Computed values

r²SCAN run on rhombohedral Ca4HfTa3N8 (space group R-3m) finished: hyperbolic bandwidth = 0.26 eV, ⟨ε2^inter⟩ (800–2500 nm) = 3.0
r²SCAN run on DyPt2In (space group P63/mmc) finished: hyperbolic bandwidth = 0.00 eV, ⟨ε2^inter⟩ (800–2500 nm) = 38
r²SCAN run on tetragonal CoNiZn2 (space group P4/mmm) finished: hyperbolic bandwidth = 0.00 eV, ⟨ε2^inter⟩ (800–2500 nm) = 24
r²SCAN run on tetragonal Ni5Ga2Sb (space group I4/mmm) finished: hyperbolic bandwidth = 0.00 eV, ⟨ε2^inter⟩ (800–2500 nm) = 56